P-substituted 2H-MoTe2 (P63/mmc, 1% of Te replaced, N_P = 2.6×10²⁰ cm⁻³), periodically doped bulk layered solid, neutral dopants, cell held at the pristine r2SCAN+rVV10 size and shape, no spin-orbit interaction by r2SCAN on r2SCAN+rVV10 geometries (remark: not checked against measurements) → ratio of doped to undoped valence-band velocity, folding-corrected, at the level for one hole per dopant 0.88, unfolded valence-band spectral weight retained at the filling level for one hole per dopant atom 67 %, fraction of valence-band states on P at the Fermi energy set by one hole per dopant 3.6 %, pristine-crystal projected weight of the VB on the substituted atom at the level one hole per dopant would reach 0.3 %
InP (F-43m) with Ca on 3.12% of the In sites (6.1×10²⁰ cm⁻³), periodic array of neutral dopants, at the undoped r2SCAN+rVV10 lattice, no spin-orbit coupling by r²SCAN (remark: not checked against measurements) → band velocity at the Fermi surface normalized to the undoped band's (corrected for the dopant array's band folding) 0.83, unfolded-band spectral weight at k_F 86 %, Ca band character at E_F 2.3 %, band weight on replaced host atom (undoped, at FS) 0.8 %
3C-SiC crystal (F-43m) with 3.0×10²¹ titanium atoms per cubic centimeter incorporated on 6.25% of its silicon sites, periodic neutral impurities, r2SCAN lattice of the undoped host, spin-orbit coupling neglected by LAK on r2SCAN geometries (remark: not checked against measurements) → conduction-band velocity normalised to the undoped value, after correction for supercell folding, at the energy to which one electron per dopant would fill the band 0.76, unfolded conduction-band spectral weight at the Fermi level expected for one electron per dopant 62 %, Ti-projected weight of the conduction band at the E_F expected for one electron per dopant 42 %, contribution of the replaced host atom to the conduction band before doping, at the Fermi level for one electron per dopant 4.8 %
2H-WSe2 (P63/mmc) with Cl on 1% of the Se sites (3.2×10²⁰ cm⁻³), bulk layered crystal, periodic array of neutral dopants, at the undoped r2SCAN+rVV10 lattice, no spin-orbit coupling by LAK on r2SCAN+rVV10 geometries (remark: not checked against measurements) → band velocity at the Fermi surface normalized to the undoped band's (corrected for the dopant array's band folding) 0.84, unfolded-band spectral weight at k_F 75 %, Cl band character at E_F 2.4 %, band weight on replaced host atom (undoped, at FS) 0.4 %
2H-WS2 (P63/mmc) with I on 6.25% of the S sites (2.3×10²¹ cm⁻³), bulk layered crystal, periodic array of neutral dopants, at the undoped r2SCAN+rVV10 lattice, no spin-orbit coupling by r2SCAN on r2SCAN+rVV10 geometries (remark: not checked against measurements) → band velocity at the Fermi surface normalized to the undoped band's (corrected for the dopant array's band folding) 1.07, unfolded-band spectral weight at k_F 78 %, I band character at E_F 6.5 %, band weight on replaced host atom (undoped, at FS) 2.6 %
2H-MoS2 (P63/mmc) with Si on 2.08% of the S sites (7.7×10²⁰ cm⁻³), bulk layered crystal, periodic array of neutral dopants, at the undoped r2SCAN+rVV10 lattice, no spin-orbit coupling by r2SCAN on r2SCAN+rVV10 geometries (remark: not checked against measurements) → ratio of doped to undoped valence-band velocity, folding-corrected, at the level for one hole per dopant 0.73, unfolded valence-band spectral weight retained at the filling level for one hole per dopant atom 65 %, fraction of valence-band states on Si at the Fermi energy set by one hole per dopant 3.9 %, pristine-crystal projected weight of the VB on the substituted atom at the level one hole per dopant would reach 0.7 %
InGaZnO4 (R3m) with La on 11.1% of the In sites (1.4×10²¹ cm⁻³), crystal with Ga and Zn in separate layers, periodic array of neutral dopants, at the undoped r2SCAN lattice, no spin-orbit coupling by r²SCAN (remark: not checked against measurements) → conduction-band velocity normalised to the undoped value, after correction for supercell folding, at the energy to which one electron per dopant would fill the band 1.01, unfolded conduction-band spectral weight at the Fermi level expected for one electron per dopant 94 %, La-projected weight of the conduction band at the E_F expected for one electron per dopant 0.4 %, contribution of the replaced host atom to the conduction band before doping, at the Fermi level for one electron per dopant 3.0 %
InSb (F-43m) at a substitutional S doping level of 2.3×10²⁰ cm⁻³ (Sb-site dopant fraction x = 1.56%), periodically arranged neutral impurities, cell dimensions from r2SCAN+rVV10 for the undoped crystal, no spin-orbit interaction by LAK on r2SCAN geometries (remark: not checked against measurements; the band is ill-defined at some k-points) → band velocity at the Fermi surface normalized to the undoped band's (corrected for the dopant array's band folding) 0.99, unfolded-band spectral weight at k_F 93 %, S band character at E_F 1.2 %, band weight on replaced host atom (undoped, at FS) 0.8 %